DFT results

crystal	space group	functional	energy above hull [meV/atom]	cohesive energy [eV/atom]	density [g/cm³]
K₂NbCl₄F₂	C2/m	r2SCAN+rVV10	0.0	4.17	2.78